Sb1 Se4 Y5 [C2/m], substitutional chlorine impurity at the selenium site (site 2 of 2), 1 in 20; r2SCAN; DOS within ~0.4 eV of E_F: 0.476 states/eV per atom
B1 Ba1 P1 Ru2 [I4mm]; r2SCAN; DOS within ~0.4 eV of E_F: 0.297 states/eV per atom
K2NiF4-type barium orthostannate, substitutional copper impurity at the tin site, 1 in 5; r2SCAN; a-axis length: 4.137 Å; c-axis lattice parameter: 13.21 Å; ⟨d⟩ from the doped site to its 6 NNs: 1.995 Å; relative change in volume per atom: -1.800 %
Co1 Cs2 F1 S2 [P-3m1], substitutional thallium impurity at the cesium site, 1 in 8; HISS; calculated max. energy gap near E_F: 2.290 eV; calculated energy gap between occupied and unoccupied states: 2.290 eV
Mo6 V1(0001) [R-3m], 12.6 Å film; PBEsol; surface energy σ: 3.41 J/m2
I6 K2 Rb1 Tl3 [C2/m]; HSE06; formation energy: -1.24 eV/atom
Pd9 V1 Zn2 [P4/mmm], neutral vacancy on the palladium sublattice (site 3 of 4), 48-atom cell; r2SCAN+SOC; DOS within ~0.4 eV of E_F: 0.826 states/eV per atom
fergusonite lutetium tantalate [C2/c], substitutional indium impurity at the lutetium site, 1 in 4; PBEsol; energy of substitution: 5.82 eV
Au4 La3 Sr1 [P4/mmm]; PBEsol; DOS within ~0.4 eV of E_F: 0.803 states/eV per atom
Ag1 Ca2 O6 Ru1 [R3]; HSE06; calculated max. energy gap near E_F: 1.139 eV; calculated energy gap between occupied and unoccupied states: 1.139 eV; maximum atom-resolved spin moment: 1.538 Bohr magnetons
Co4 Cu1 Ni1 [R3], neutral carbon at an interstitial site, 24-atom cell, from the pure elements; r2SCAN (remark: doubtful); E_f: 1.59 eV
As2 Ta1 W1 [Amm2]; vdW-DF-C09 (remark: doubtful: it includes the strain energy of another functional's geometry); E_mix (ref. WAs and TaAs, both Cmcm): 5.842 meV per atom
Ca2Au10AlGa [P-4m2]; HSE06 (remark: doubtful: it includes the strain energy of another functional's geometry); E_mix (ref. CaAu5Ga and CaAu5Al, both I-4m2): -0.983 meV per atom
PtNiAl2 [Fm-3m], (110) surface, 6.3 Å film; MACE-MPA-0 (machine-learned potential); surface energy σ: 1.14 J/m2
Al1 As3 Ga6 P4 [Imm2], neutral arsenic-on-gallium antisite (site 2 of 6), 28-atom cell; HSE06; calculated max. energy gap near E_F: 0.439 eV; calculated energy gap between occupied and unoccupied states: 0.000 eV
Ge1 Mn2 Ta1 [P4/mmm]; PBEsol; formation energy: -0.24 eV/atom